First-principles data

LiCm(CO3)2 [C2/c] was studied in r²SCAN, where its calculated least direct gap equals 4.66 eV.

Within r²SCAN, BaCoOS [Cmcm] is found to have a quadrupole coupling size (Co) of 28.2 MHz, a highest NQR line (Co) of 6.03 MHz, a field gradient Vzz (O) of 6.19 ×10²¹ V/m², a field gradient's asymmetry (O) of 0.13, a quadrupole coupling size (O) of 3.83 MHz and a highest NQR line (O) of 1.15 MHz.